| Formula | Symmetry | Theory | DOS near E$_F$ (about ±0.2 eV) [states/eV per atom] | Average band velocity magnitude at E$_F$ [10⁵ m/s] |
|---|---|---|---|---|
| Rh2CuSn | P4/mmm | r2SCAN-L | 0.652 | 2.679 |